DFT results

We ran r2SCAN on an O atom (neighbours Ga at 1.82 Å (which has 4 O), Ga at 1.88 Å (4 O), In at 2.28 Å (6 O); 2.59 Å from the defect) at an O vacancy (charge 0; the missing O was bonded to 2 In and 1 Ga; nearest metals In at 1.7 Å, In at 2.1 Å, Ga at 2.4 Å, Ga at 3.1 Å and Ga at 3.4 Å) in amorphous InGaZnO4 (cooled at 270 K/ps) (remark: such values missed their lab check; a learned potential made the glass; the structure isn't a minimum in HSE06) and found that its C_Q(¹⁷O) is 5.88 MHz and its EFG asymmetry parameter η is 0.52.